Crystal; Space group; Method; Remark; Result
Cu2AgSnP7; P21; r2SCAN; -; "BTE-calculated LTC along the a axis at 300 K using r2SCAN 1.88 W m⁻¹ K⁻¹; κph(300 K) parallel to b from the Peierls–Boltzmann equation at the r²SCAN level 1.71 W m⁻¹ K⁻¹; κph ∥ c (300 K, BTE, r2SCAN) 1.72 W m⁻¹ K⁻¹; mean free path above which phonons carry half of the heat at 300 K (Boltzmann transport, r²SCAN) 44.5 nm; κL (avg., isotopically pure, 300 K, r2SCAN-BTE) 1.84 W m⁻¹ K⁻¹; four-phonon scattering fraction for heat-carrying modes at 300 K from the Boltzmann transport equation with r2SCAN 12.7 %"
orthorhombic Cr1 H2 O4 V1; Pmn21, No. 31; r2SCAN+rVV10; without scattering by spins; "BTE-calculated LTC along the a axis at 300 K using r2SCAN 20.14 W m⁻¹ K⁻¹; κph(300 K) parallel to b from the Peierls–Boltzmann equation at the r²SCAN level 14.12 W m⁻¹ K⁻¹; κph ∥ c (300 K, BTE, r2SCAN) 11.64 W m⁻¹ K⁻¹; κL (avg., isotopically pure, 300 K, r2SCAN-BTE) 15.37 W m⁻¹ K⁻¹; r2SCAN-BTE phonon thermal conductivity at 300 K, maximised over all directions 20.14 W m⁻¹ K⁻¹"
Pr2O2S; I4/mmm; r2SCAN+rVV10; -; "BTE-calculated LTC along the a axis at 300 K using r2SCAN 8.74 W m⁻¹ K⁻¹; κph(300 K) parallel to b from the Peierls–Boltzmann equation at the r²SCAN level 8.74 W m⁻¹ K⁻¹; κph ∥ c (300 K, BTE, r2SCAN) 2.97 W m⁻¹ K⁻¹; mean free path above which phonons carry half of the heat at 300 K (Boltzmann transport, r²SCAN) 8.3 nm; κL (avg., isotopically pure, 300 K, r2SCAN-BTE) 6.83 W m⁻¹ K⁻¹; four-phonon scattering fraction for heat-carrying modes at 300 K from the Boltzmann transport equation with r2SCAN 11.0 %"
Be2Ge3O8; C2/m; r2SCAN; -; "BTE-calculated LTC along the a axis at 300 K using r2SCAN 21.48 W m⁻¹ K⁻¹; κph(300 K) parallel to b from the Peierls–Boltzmann equation at the r²SCAN level 53.90 W m⁻¹ K⁻¹; κph ∥ c (300 K, BTE, r2SCAN) 34.56 W m⁻¹ K⁻¹; mean free path above which phonons carry half of the heat at 300 K (Boltzmann transport, r²SCAN) 107.0 nm; κL (avg., isotopically pure, 300 K, r2SCAN-BTE) 38.27 W m⁻¹ K⁻¹; four-phonon scattering fraction for heat-carrying modes at 300 K from the Boltzmann transport equation with r2SCAN 2.0 %"